First-principles data

1. bare amorphous Al2O3, surface Al atom (bonded to 4 O, and to Cl of the adsorbate; 1.0 Å below the adsorbate-free surface's top heavy atom) beside intact adsorbed ZrCl4, coverage 0.90 per nm²: r2SCAN+rVV10 (remark: one small patch, and a learned potential made the glass; at best metastable, as a reacted form is lower) shortest bond length Al-O 1.76 Å, longest bond length Al-O 1.98 Å, bond length Al-Cl (to the adsorbate) 2.33 Å